r²SCAN+rVV10 run on NiO4F2 (space group Pca2_1, No. 29) finished: ΔHf = -0.88 eV atom⁻¹
r2SCAN meta-GGA run on intermetallic VMnRhIr (space group Pmmm, No. 47) finished: ΔHf = -0.45 eV atom⁻¹